Task: estimate the r2SCAN with HSE06 band edges result for interstitial gold in YAG (YAG) in Ia$\bar{3}$d (in the growth that favours it most, with chemical potentials relative to the elements of 0 eV for Au) (remark: a lower state may be missing; an unsure finite-size correction; not checked against measurements).
Answer: energy of formation for net charge +5 with the electron chemical potential at the VBM -0.21 eV, energy of formation for net charge +4 with the electron chemical potential at the VBM -0.01 eV and energy of formation for net charge +3 with the electron chemical potential at the VBM 0.01 eV

Task: estimate the r2SCAN with HSE06 band edges result for hydrogen at the nitrogen position in orthorhombic silicon carbodiimide nitride in Aea2 (on the 8b site with 1 C neighbours at a mean 1.21 Å, with chemical potentials relative to the elements of -0.71 eV for H and 0 eV for N) (remark: the host itself is unstable; the chemical potentials are unsure; an unsure finite-size correction; not checked against measurements).
Answer: energy of formation for net charge -3 with the electron chemical potential at the VBM 17.76 eV and energy of formation for net charge -4 with the electron chemical potential at the VBM 23.90 eV

Q: What does r2SCAN+rVV10 with HSE06 band edges give for rhodium at the indium position in cubic ordered In$_{0.75}$Al$_{0.25}$As in P$\bar{4}$3m (an ordered alloy, in the growth that favours it most, with chemical potentials relative to the elements of -1.31 eV for Rh and -0.5 eV for In) (remark: not checked against measurements)?
A: The energy of formation for net charge +2 with the electron chemical potential at the VBM is 2.16 eV, the energy of formation for net charge +1 with the electron chemical potential at the VBM is 2.29 eV, the energy of formation for net charge 0 with the electron chemical potential at the VBM is 2.71 eV, the energy of formation for net charge -1 with the electron chemical potential at the VBM is 3.66 eV and the formation energy for E$_F$ in the middle of the band gap is 2.71 eV.

Q: What does r2SCAN+rVV10 with HSE06 band edges give for yttrium at the lead position in rock salt lead selenide (in the growth that favours it most, with chemical potentials relative to the elements of -3.49 eV for Y and 0 eV for Pb) (remark: not checked against measurements)?
A: The energy of formation for net charge +1 with the electron chemical potential at the VBM is -0.66 eV and the formation energy for E$_F$ in the middle of the band gap is -0.30 eV.

Task: estimate the r2SCAN with HSE06 band edges result for iridium at the tellurium position in alpha-tellurium dioxide (in the growth that favours it most, with chemical potentials relative to the elements of -0.66 eV for Ir and -0.97 eV for Te) (remark: not checked against measurements).
Answer: energy of formation for net charge -4 with the electron chemical potential at the VBM 14.76 eV and formation energy for E$_F$ in the middle of the band gap 2.75 eV

Task: estimate the HSE06 result for zinc at the aluminum position in tetragonal ordered AlSb$_{0.5}$As$_{0.5}$ in P$\bar{4}$m2 (an ordered alloy, with the pure elements as reservoirs) (remark: not converged with the cell's size; not checked against measurements).
Answer: energy of formation for net charge 0 with the electron chemical potential at the VBM 1.01 eV

Q: What does r2SCAN with HSE06 band edges give for gadolinium at the magnesium position in normal spinel magnesium aluminate (in the growth that favours it most, with chemical potentials relative to the elements of -1.64 eV for Gd and -0.8 eV for Mg) (remark: the guest's 4f shell is frozen; not checked against measurements)?
A: The energy of formation for net charge +1 with the electron chemical potential at the VBM is -2.80 eV, the energy of formation for net charge -1 with the electron chemical potential at the VBM is 12.00 eV and the formation energy for E$_F$ in the middle of the band gap is 0.79 eV.

Q: What does HSE06 give for carbon at the fluorine position in alpha-aluminum fluoride in R$\bar{3}$c (with the pure elements as reservoirs) (remark: an unsure finite-size correction; not checked against measurements)?
A: The energy of formation for net charge +5 with the electron chemical potential at the VBM is -6.62 eV.

Task: estimate the r2SCAN with HSE06 band edges + a polaron self-interaction correction result for Cu on Ga's site in luzonite Ga3AlAs4 in P-43m (an ordered alloy, in the growth that favours it most, with chemical potentials relative to the elements of 0 eV for Cu and -0.9 eV for Ga) (remark: not checked against measurements).
Answer: energy of formation for net charge -1 with the electron chemical potential at the VBM 1.59 eV and formation energy for E$_F$ in the middle of the band gap 0.76 eV

Q: What does r2SCAN with HSE06 band edges give for nickel at the germanium position in tetragonal ordered Ge$_{0.25}$Si$_{0.75}$ in P$\bar{4}$m2 (an ordered alloy, in the growth that favours it most, with chemical potentials relative to the elements of -1.05 eV for Ni and 0 eV for Ge) (remark: not checked against measurements)?
A: The energy of formation for net charge +1 with the electron chemical potential at the VBM is 2.50 eV.

Q: What does r2SCAN with HSE06 band edges give for silver at the aluminum position in monoclinic YAl$_3$N$_4$ in Cm (an ordered alloy, on the 2a site with 4 N neighbours at a mean 1.96 Å, in the growth that favours it most, with chemical potentials relative to the elements of 0 eV for Ag and -2.23 eV for Al) (remark: the host itself is unstable; the chemical potentials are unsure; an unsure finite-size correction; not checked against measurements)?
A: The energy of formation for net charge +4 with the electron chemical potential at the VBM is 2.00 eV and the energy of formation for net charge +3 with the electron chemical potential at the VBM is 2.24 eV.

Task: estimate the r2SCAN with HSE06 band edges result for interstitial copper in orthorhombic ordered Mg$_{0.5}$Zn$_{0.5}$O in Pmc2$_1$ (an ordered alloy, in the growth that favours it most, with chemical potentials relative to the elements of 0 eV for Cu) (remark: a lower state may be missing; not checked against measurements).
Answer: energy of formation for net charge +1 with the electron chemical potential at the VBM 0.19 eV and formation energy for E$_F$ in the middle of the band gap 2.13 eV

Task: estimate the r2SCAN with HSE06 band edges result for potassium at the germanium position in zinc blende Ge$_{0.5}$Si$_{0.5}$ (in the growth that favours it most, with chemical potentials relative to the elements of -0.58 eV for K and 0 eV for Ge) (remark: not converged with the cell's size; not checked against measurements).
Answer: energy of formation for net charge +1 with the electron chemical potential at the VBM 5.07 eV and energy of formation for net charge 0 with the electron chemical potential at the VBM 5.14 eV

Task: estimate the r2SCAN with HSE06 band edges + a hydrogenic model with r2SCAN's band mass result for interstitial lithium in cubic ordered Mg$_{0.125}$Zn$_{0.875}$Se in F$\bar{4}$3m (an ordered alloy, in the growth that favours it most, with chemical potentials relative to the elements of -1.29 eV for Li) (remark: a lower state may be missing; not checked against measurements).
Answer: energy of formation for net charge 0 with the electron chemical potential at the VBM 1.35 eV

Q: What does r2SCAN with HSE06 band edges + a polaron self-interaction correction give for Br on O's site in tetragonal PbTiO3 in P4mm (on the 1b site with 1 Ti neighbours at a mean 1.76 Å, in the growth that favours it most, with chemical potentials relative to the elements of -1.69 eV for Br and -2.69 eV for O) (remark: not checked against measurements)?
A: The energy of formation for net charge 0 with the electron chemical potential at the VBM is 3.24 eV.

Task: estimate the HSE06 result for cadmium at the germanium position in hexagonal germanium dioxide (with the pure elements as reservoirs) (remark: not checked against measurements).
Answer: energy of formation for net charge -2 with the electron chemical potential at the VBM 12.73 eV